DFT results

At the HSE06 level, Ag₃Br₈K₂ (space group C2/m, #12) shows a largest unsigned sphere-projected magnetic moment among silver sites of 0.25 μB and a largest unsigned sphere-projected magnetic moment among bromine sites of 0.20 μB.